First-principles data

## tetragonal Cu2BeGeTe4 (I-4)
r²SCAN+rVV10 results
E_form of the lowest-energy stoichiometric antisite pair: 0.32 eV

## tetragonal LiCu2SbS4 (I-42m)
r²SCAN results
E_form of the lowest-energy stoichiometric antisite pair: 0.04 eV

## rhombohedral NaPt4S8 (R-3m)
r²SCAN+rVV10 results
E_form of the lowest-energy stoichiometric antisite pair: -0.80 eV

## triclinic Cu2ZnSiTeSe3 (P1), elements: metals
r²SCAN+rVV10 results
E_form of the lowest-energy stoichiometric antisite pair: 0.22 eV

## rhombohedral NaTaN2 (R-3m)
r²SCAN results
E_form of the lowest-energy stoichiometric antisite pair: 2.34 eV

## L21 Ru2NbAl
r²SCAN results
E_form of the lowest-energy stoichiometric antisite pair: 1.15 eV

## monoclinic Mg2Al7 (C2/m), elements: metals
r²SCAN results
E_form of the lowest-energy stoichiometric antisite pair: 0.04 eV

## cubic Rb6Na4Tl13 (Im-3)
r²SCAN+rVV10 results
E_form of the lowest-energy stoichiometric antisite pair: 0.39 eV

## monoclinic AgMg2InS4 (Cm)
r²SCAN results
E_form of the lowest-energy stoichiometric antisite pair: 0.08 eV

## Ho2Ni2Si (C2/c), elements: metals
r²SCAN results
E_form of the lowest-energy stoichiometric antisite pair: 0.89 eV

## tetragonal Ni3Zn (I4/mmm)
r²SCAN results
E_form of the lowest-energy stoichiometric antisite pair: 0.11 eV

## half-Heusler MnNiSb
r²SCAN results
remark: another defect is cheaper
E_form of the lowest-energy stoichiometric antisite pair: 2.00 eV

## NaLi2Sb (Fm-3m)
r²SCAN+rVV10 results
E_form of the lowest-energy stoichiometric antisite pair: 0.45 eV

## orthorhombic La2AlTe (Cmcm)
r²SCAN results
E_form of the lowest-energy stoichiometric antisite pair: 1.00 eV

## orthorhombic Sr3Cu2Ge3 (Cmcm)
r²SCAN results
E_form of the lowest-energy stoichiometric antisite pair: 0.31 eV

## zinc-blende GaBi
r²SCAN+rVV10 results
E_form of the lowest-energy stoichiometric antisite pair: 0.68 eV

## Cu3GaSe4 (I-42m)
r²SCAN results
E_form of the lowest-energy stoichiometric antisite pair: 0.13 eV

## AuCu3-type YIn3 (Pm-3m)
r²SCAN results
E_form of the lowest-energy stoichiometric antisite pair: 2.40 eV

## MnGa2 (P-1), elements: metals
r²SCAN results
E_form of the lowest-energy stoichiometric antisite pair: 0.72 eV

## cubic W3Al (Pm-3n)
r²SCAN results
E_form of the lowest-energy stoichiometric antisite pair: 2.02 eV

## Er3Cu3Sb4 (I-43d)
r²SCAN results
remark: another defect is cheaper
E_form of the lowest-energy stoichiometric antisite pair: 4.91 eV

## W2Al3Ge (P1)
r²SCAN results
E_form of the lowest-energy stoichiometric antisite pair: -0.09 eV

## Y3PdSi2 (Pnma)
r²SCAN results
E_form of the lowest-energy stoichiometric antisite pair: 0.90 eV

## PdPt3 (I4/mmm)
r²SCAN results
E_form of the lowest-energy stoichiometric antisite pair: 0.03 eV

## triclinic Co13Pd2 (P-1)
r²SCAN results
E_form of the lowest-energy stoichiometric antisite pair: -0.10 eV

## tetragonal Fe6SnSi (P4/mmm)
r²SCAN results
E_form of the lowest-energy stoichiometric antisite pair: 0.19 eV

## VFeCo4Ga2 (R-3m)
r²SCAN results
E_form of the lowest-energy stoichiometric antisite pair: 0.64 eV

## Zr2AlN (P63/mmc), elements: metals
r²SCAN results
E_form of the lowest-energy stoichiometric antisite pair: 2.92 eV

## GeSiTe3 (P21/c), elements: metals
r²SCAN+rVV10 results
E_form of the lowest-energy stoichiometric antisite pair: -0.12 eV

## Cu2MnGeSe4 (I-42m), elements: metals
r²SCAN results
E_form of the lowest-energy stoichiometric antisite pair: 0.20 eV

## sulvanite Cu3NbTe4, elements: metals
r²SCAN results
remark: another defect is cheaper
E_form of the lowest-energy stoichiometric antisite pair: 2.90 eV

## L21 Co2TaAl
r²SCAN results
E_form of the lowest-energy stoichiometric antisite pair: 1.81 eV